DFT results

When MnO in I-4m2 ((001) plane strained biaxially by +1.5%, remaining dimensions unchanged) is calculated with DFT-LDA, the largest spin moment on one atom is 3.389 μB, the energy relative to the unstrained cell is 4.879 meV/atom and the mean in-plane stress, positive in tension is 4.500 GPa. Experiment gives unstrained MnO (Fm-3m) an ordered moment of 4.79 μB (for Mn).
We ran DFT (PBEsol) on CuO6Pb2Te in I4/m ((001) biaxial strain, ε = +1%) and found that its net magnetic moment is 0.10 μB per atom.